Calculations on the oxygen-vacancy–fluorine complex near the interface of amorphous-Al$_{2}$O$_{3}$-capped monolayer WSe$_{2}$ (1.7 Å deep in a-Al$_{2}$O$_{3}$, measured from interface 1) with HSE06+D3(BJ) (remark: one site in one model) yield an integrated spin density in charge state +1 of 0.00 μ_B, a nearest-neighbour distance of the F atom (F–Al), q = +1 of 1.744 Å and an IAO partial charge on F (charge state +1) of -0.47 e.
Calculations on the reaction Y(CF3COO)* + CF3COOH(g) → Y(CF3COO)2* + H* (on O) at a top Y atom (originally bonded to 5 O) on bare bixbyite Y2O3(111) (1.94 nm² cell) with HSE06-D3(BJ)//r²SCAN+rVV10 (remark: not checked against measurements; a state may be metastable) yield a ΔE$_{uptake}$ of the ligand of -1.78 eV.
With DFT-r2SCAN, we obtain for Bi on Si's site in Si2N2O [Cmc21] (in its lowest form at each charge) (remark: the supercell may bias an open shell's anisotropy; not checked against measurements) a slope of the defect formation energy versus biaxial strain in the (001) plane (tensile positive) for charge state 0 of -233 meV/% and a slope of defect formation energy vs. axial tensile strain, uniaxial stress in the [100] direction, q = 0 of -145 meV/%.
Calculations on the gas-phase dissociation MoCl5(NiPr2)⁺ (rearranged) → MoCl5 + NiPr2⁺ (rearranged) with ωB97M-V//ωB97X-D3(BJ) (remark: not checked against measurements; the ion is at best metastable) yield a D(0 K) of -2.63 eV.
With DFT-HSE06, we obtain for the Si$_{La}$-O$_{i}$ associate in hexagonal lanthanum(III) oxide [P$\bar{3}$m1] (charge +2, spin 1/2, about Cs symmetry, nucleus: La with 8 O at 2.31 to 3.20 Å, 2.59 Å from the atom with the most spin, mean of 2 alike) (remark: the isotropic part lacks core polarization) a smallest-magnitude principal value of the ¹³⁹La hyperfine tensor of 0.27 MHz, a principal ¹³⁹La hyperfine coupling of second-largest magnitude of -8.11 MHz and a ¹³⁹La A-tensor principal component (largest in magnitude) of -8.62 MHz.
Calculations on the reaction Ir(C5H5)(cod) + HCOOH → Ir(HCOO)(cod) + C5H6 in the gas phase (cod: 1,5-cyclooctadiene) with r²SCAN-D4//ωB97X-D3(BJ) (remark: the same calculation in ωB97M-V missed its lab check on transition metals' reaction enthalpies) yield a H(products) − H(reactants) at 298 K of 71.8 kJ/mol.
With r²SCAN on HSE06 geometries, we obtain for the Hf$_{Al}$-V$_{O}$ associate in corundum (aluminium oxide) (charge -1, spin 1, about C1 symmetry, nucleus: Al with 5 O at 1.83 to 2.07 Å, 2.65 Å from the atom with the most spin, mean of 2 alike) (remark: the ground state is unsure; the isotropic part lacks core polarization) a ²⁷Al Fermi contact coupling A$_{iso}$ of 150 MHz and a ²⁷Al dipolar hyperfine coupling b (A$_{∥}$ = a$_{iso}$ + 2b) of 8.76 MHz.
Calculations on one Pb atom on free-standing monolayer 1H-MoTe2 with one Te vacancy in the upper face with HSE06+rVV10 on r²SCAN+rVV10 geometries (remark: the same calculation in r2SCAN+rVV10 missed its lab check) yield a depth of the deepest binding site below the free-atom energy (positive if bound) of 4.17 eV, a transition-state energy relative to the isolated atom, for passage through the sheet of 0.65 eV, an energy relative to an adatom on the pristine sheet at its deepest site of -2.97 eV and a relative energy of the pass-through transition state (zero: adatom on pristine sheet) of 1.84 eV.
With DFT-PBEsol, we obtain for Mo at the coincidence interface of Ir(111) with bcc Ta(110) (Γ = 1/0.77 atoms/nm², 6:5 interface supercell, twisted by 19.5°, Ta lattice strained 0.8% and -1.3%) (remark: the same calculation in r2SCAN missed its lab check; an idealized interface, with no sites tried inside the Ta; the conductor would break within itself first) a Rice-Wang embrittlement energy per solute atom, signed negative for embrittlers and positive for cohesion enhancers, solute ending up on the Ir fracture surface of -0.41 eV.
Calculations on Sb-substituted AlN in the layered hexagonal phase, kept flat, with Sb at 8.33% cation-site occupancy (fully relaxed Al$_{44}$Sb$_{4}$N$_{48}$ supercell, one special quasi-random structure) with DFT (LDA) (remark: not checked against measurements) yield an energy relative to the wurtzite phase of 260.0 meV per formula unit.
Calculations on a Ga atom (bonded to 4 O; 3.19 Å from the defect) at interstitial H (charge -1; as a hydroxyl; nearest metals Ga at 2.4 Å, In at 2.7 Å, In at 2.8 Å, Ga at 2.8 Å and In at 3.0 Å) in amorphous In-Ga oxide (In:Ga = 2:1) with DFT-r2SCAN (remark: not checked against measurements; a learned potential made the glass; it may ionize in a larger cell; metals trap two of the electrons, and in HSE06 such forms are almost never as stable as charge +1; without the cell's charged background, about 0.2 eV higher per unit of positive charge; with the core hole its sign may differ) yield an initial-state contribution to the Ga 1s binding energy shift from the average over Ga atoms in the defect-free film of 0.13 eV and an initial-state Ga 1s core-level shift (CLS) from the same atom's binding energy in the pristine structure of -0.26 eV.
Calculations on CH3CH2I adsorbed on Mo(110) precovered with 8.9 Cl per nm² (1.12 nm² cell) with optB88-vdW//rev-vdW-DF2 (remark: the same calculation in rev-vdW-DF2 missed its lab check on clean surfaces) yield a surface binding energy of the adsorbate, E$_{b}$ (negative if bound) of -0.43 eV.
Calculations on an In atom (bonded to 5 O; to 6 O without the defect; 2.99 Å from the defect) at interstitial H (charge -1; as a hydroxyl; nearest metals Zn at 2.3 Å, In at 2.5 Å, Zn at 2.5 Å, In at 2.7 Å and In at 3.0 Å) in a-In–Ga–Zn–O with cation ratio In:Ga:Zn = 3:1:1 with DFT-r2SCAN (remark: not checked against measurements; a learned potential made the glass; metals trap two of the electrons, and in HSE06 such forms are almost never as stable as charge +1; without the cell's charged background, about 0.2 eV higher per unit of positive charge; with the core hole its sign may differ) yield an initial-state contribution to the In 1s binding energy shift from the average over In atoms in the defect-free film of -0.07 eV and an initial-state In 1s core-level shift (CLS) from the same atom's binding energy in the pristine structure of -0.12 eV.
With PBEsol ΔSCF on r²SCAN+rVV10 geometries, we obtain for a surface Ta atom (bonded to 6 O; 3.8 Å below the adsorbate-free surface's top heavy atom) beside intact adsorbed pyridine on a-Ta$_{2}$O$_{5}$ functionalized with OH at 4.7 groups/nm² (areal coverage of 0.79 per square nanometer) (remark: its lab check passed, but had no case like this; one small patch, and a learned potential made the glass; the surface is metastable, as it has a lower form; less sure for a transition metal in a compound) a Ta 4f7/2 chemical shift referenced to the substrate's own Ta 4f7/2 line of -0.03 eV.
With rev-vdW-DF2, we obtain for an ordered monolayer of the sulfonic acid C6H6O3S (R-SO3H → RSO3* + ½ H2, R = phenyl) on bare Cu(100) (4.51 molecules per nm², 2 per cell) (remark: this kind of calculation missed its lab check) an adlayer thickness from the outermost atom of the uncoated surface to that of the adsorbates, disregarding hydrogen of 7.0 Å.
Calculations on the W$_{Hf}$-V$_{O}$ associate in ordered Hf$_{0.5}$Zr$_{0.5}$O$_{2}$ [Pc] (polar orthorhombic phase, Hf and Zr in alternate (001) planes, charge +2, on the O site with 2 Hf at 2.13 to 2.25 Å and 2 Zr at 2.13 to 2.26 Å, atom: W with 6 O at 1.85 to 2.19 Å, part of the defect) with PBEsol ΔSCF on r²SCAN geometries (remark: such values missed their lab check, which had only other elements; the ground state's spin is unsure) yield a W 4f binding energy minus that of tungsten substituting for hafnium in charge state +2 of -1.49 eV.
With DFT-PBEsol, we obtain for perovskite-type SrHfO$_{3}$ in which cadmium replaces 1 of the strontium atoms in 8 formula units (space group P$\bar{4}$m2, zero stress, pseudocubic axes with a ≤ b ≤ c) (remark: not checked against measurements) an a of 4.051 Å, a unit-cell edge length b of 4.051 Å, a length of lattice vector c of 4.074 Å, a volume per formula unit of 66.86 Å3 and an average M–X–M angle between connected octahedra of 155.3 deg.
With LAK on r²SCAN geometries, we obtain for a metal with a share of the trapped electrons at an O vacancy holding one H (charge -1; with two electrons trapped on metals) in amorphous-phase In$_{2}$O$_{3}$ (remark: such values missed their lab check, which had only other elements; a learned potential made the glass; most sites may ionize in a larger cell; some sites aren't minima in HSE06; some sites include a lasting rearrangement of the glass; most sites are probably less stable than at charge +1) a ¹¹⁵In C_Q magnitude (mean of 17 In sites) of 229 MHz, a ¹¹⁵In nuclear quadrupole coupling constant C_Q (absolute value, minimum over 17 indium sites) of 90 MHz, an upper end of the range of ¹¹⁵In C_Q magnitudes at 17 indium sites of 393 MHz, a ¹¹⁵In C_Q magnitude std. dev. (1σ, 17 In sites) of 73 MHz, a mean absolute ¹¹⁵In NQCC (C_Q) for the 3 sites with 3 O in the first coordination shell of 328 MHz and a mean absolute ¹¹⁵In NQCC (C_Q) for the 8 sites with 4 O in the first coordination shell of 219 MHz.
Calculations on the etch step (*Ge)2(*GeCl)GeCl + Cl2(g) → (*Ge)(*GeCl)GeCl2 + *GeCl (Cl2 breaking the Ge-Ge back bond) on Ge(100)-(2×1) surface with every surface dimer terminated by one Cl per atom (surface unit cell of 1.28 nm²) with RPBE//r²SCAN+rVV10 (remark: r2SCAN+rVV10 missed its lab check on barriers; a lower path may exist; its electronic state is in doubt) yield an activation energy from the adsorbed state of 1.79 eV, a relative energy of the transition state, with the separated reactants as zero of 1.91 eV, a transition-state energy relative to the final state, E$_{TS}$ − E$_{FS}$ of 2.14 eV and a maximum energy climb along the reaction path, from any state to a later one of 1.91 eV.
Calculations on polar orthorhombic (Pca21) Hf$_{0.5}$Zr$_{0.5}$O$_{2}$ with Y on 6.25% of the cation sites and Ta on 6.25% of the cation sites (film orientation (001), biaxial strain -2%, one Hf$_{14}$Zr$_{14}$Y$_{2}$Ta$_{2}$O$_{64}$ SQS, switching path: uniform, polar ↔ spacer layer swap) with HSE06 on r²SCAN+rVV10 geometries yield a calculated electronic band gap (at the transition state) of 5.5 eV.
Calculations on a single Pd_ad on clean W$_{2}$N(001) (β-Mo$_{2}$N type, tetragonal) with r²SCAN+rVV10 (remark: this method missed its lab check on metal adatoms; the slab's magnetism may be an artefact; the surface is metastable, as it has a lower form) yield an E$_{ads}$ (vs. isolated atom, negative = bound) of -4.803 eV.
Calculations on the gas-phase ligand exchange Mo(CH2CHCH2)Cp(CO)2 + Al(C2H5)3 → Mo(C2H5)Cp(CO)2 + Al(CH2CHCH2)(C2H5)2 with PBE0-D3(BJ)//ωB97X-D3(BJ) (remark: not checked against measurements) yield a H(products) − H(reactants) at 298 K of 84.3 kJ/mol.
Calculations on a Zn atom (with a share of the trapped electrons; neighbours O at 1.91, 2.01 and 2.17 Å; nearest metal Ga at 2.39 Å; 1.48 Å from the defect) at an O vacancy with one H 3.5 Å away (charge -1; as H on metal; the missing O was bonded to 1 Ga and 3 Zn; the metals nearest to the vacant site are Zn at 1.5 Å, Ga at 1.7 Å, Zn at 2.0 Å, In at 3.3 Å and Ga at 3.5 Å) in a-In–Ga–Zn–O with cation ratio In:Ga:Zn = 3:2:1 with r²SCAN ΔSCF (remark: not checked against measurements; a learned potential made the glass; metals trap two of the electrons, and in HSE06 such forms are almost never as stable as charge +1; without the cell's charged background, about 0.2 eV higher per unit of positive charge) yield a ΔBE(Zn 2p) relative to the Zn mean in the defect-free film of 0.11 eV.
Calculations on V_Ge near the SiO$_{2}$/Si$_{0.5}$Ge$_{0.5}$(001) interface with Si$_{0.5}$Ge$_{0.5}$ coherently strained to Si (2.1 Å deep in Si$_{0.5}$Ge$_{0.5}$ from interface 1, site coordinated by 2 Ge and 2 Si) with DFT-HSE06 (remark: one site in one model; the defect moves or rebonds away from this site; includes a wider rearrangement of the stack; the carrier is trapped on other atoms nearby; its rebonding leaves an atom further out short of a bond; this method missed its lab check) yield an effective U for charge state -1 of 0.22 eV.